ZrTi3Au4 (P4mm) was studied in r2SCAN, where its field gradient Vzz (Zr) equals 4.02 ×10²¹ V/m², its field gradient's asymmetry (Zr) equals 0.00, its quadrupole coupling size (Zr) equals 17.1 MHz and its highest NQR line (Zr) equals 5.13 MHz. Within r2SCAN+rVV10, CsCd2Zn2As3 (No. 99) is found to have a field gradient Vzz (Cs) of -1.81 ×10²¹ V/m², a field gradient's asymmetry (Cs) of 0.00, a quadrupole coupling size (Cs) of 0.150 MHz, a highest NQR line (Cs) of 0.032 MHz, a field gradient Vzz (Cd) of -9.44 ×10²¹ V/m² and a field gradient's asymmetry (Cd) of 0.73.